Calculations on a sheet of ordered GaSe0.75S0.25 in Cm, #8 (1-layer slab) with DFT (LDA) (remark: doubtful) yield a directional harmonic mean hole mass ⟨1/mh*⟩⁻¹ of 2.801 m_0.
With B3LYP, we obtain for Na3CaYS4 in P-43m, #215 a calculated energy band gap of 4.47 eV.
With DFT-r2SCAN, we obtain for the neutral B vacancy (VB) in CaPt6B2 in P-31m, #162 (supercell of 27 atoms) a density of states N(E) averaged over approximately EF ± 0.4 eV of 0.337 states/eV per atom.
Calculations on P on the C site (PC) (site 2 of 2) in TiNbC in R3m, #160 (site fraction 1/8) with DFT-HSE06 yield a density of states N(E) averaged over approximately EF ± 0.4 eV of 0.459 states/eV per atom.
With DFT-r2SCAN, we obtain for Ti4Ni2Al5 in P2/m, #10 a Debye characteristic temperature from elastic data of 561.0 K.
Calculations on a (101)-oriented surface of epsilon-Ti2N (t_film = 7.7 Å) with DFT-HSE06 yield a calculated energy band gap of 0.00 eV.
Calculations on a (010)-oriented surface of TaNbMoP3 in Cm, #8 (t_film = 6.5 Å) with DFT-HSE06 yield a density of states N(E) averaged over approximately EF ± 0.2 eV of 0.464 states/eV per atom.
Calculations on Cl on the O site (ClO) (site 3 of 3) in La2CrO6 in C2/c, #15 (site fraction 1/24) with SCAN+rVV10 (remark: doubtful: it includes the strain energy of another functional's geometry) yield a ΔE_sub of 1.65 eV.